Computed values

r2SCAN ΔSCF on r2SCAN+rVV10 geometries predicts that an N atom (in C8H25N4Zr; bonded to 2 C and Zr; accepting an H bond from O; one of 3 alike) of reacted Zr(NMe2)4 (turned into C8H25N4Zr (with H from the slab, on O)) on Si3N4(0001) (β phase, OH: 6.0 nm⁻², NH: 6.0 nm⁻²) (adsorbed at an areal density of 0.67/nm²) (remark: its lab check passed, but had no case like this; the surface is metastable, as it has a lower form; other products may be lower) has a N 1s core ionization energy (relative to the vacuum level of the surface with no adsorbate, calibrated using one experimental peak) of 403.36 eV, a XPS chemical shift of N 1s from the substrate component of 0.53 eV, a N 1s CLS in the initial-state approximation, relative to the substrate peak of 0.23 eV and a final-state contribution to the N 1s core-level shift relative to the substrate peak of 0.30 eV.
r2SCAN ΔSCF on r2SCAN+rVV10 geometries gives an N atom (in C4H12N2Sb; bonded to 2 C and Sb, and to Hf of the surface; one of 2 alike) of the adsorbed product of the step O-H* + Sb(NMe2)3 → O-Sb(NMe2)2* + HNMe2 on hydroxylated (-111) surface of monoclinic HfO2 with 2.3 terminal and 2.3 bridging OH groups per nm² (adsorbed at an areal density of 0.76/nm²) (remark: its lab check passed, but had no case like this; the product may have lower forms; less sure, as electrons probably drifted into a level that the hole pulls down) a N 1s core ionization energy (relative to the vacuum level of the surface with no adsorbate, calibrated using one experimental peak) of 403.85 eV.
HSE06 ΔSCF on r2SCAN+rVV10 geometries gives a surface N atom (bonded to H and Si, and to Zr of the adsorbate; accepting an H bond from N; level with the adsorbate-free surface's top heavy atom) beside the adsorbed product of the step N-H* + Zr(NMe2)4 → N-Zr(NMe2)3* + HNMe2 on α-cristobalite SiO2(101) with 4.9 NH2 per nm² (coverage 0.61 per nm²) (remark: its lab check passed, but had no case like this; one of several forms of this termination; the surface is metastable, as it has a lower form; the product may have lower forms) a N 1s core ionization energy (relative to the vacuum level of the surface with no adsorbate, calibrated using one experimental peak) of 401.22 eV.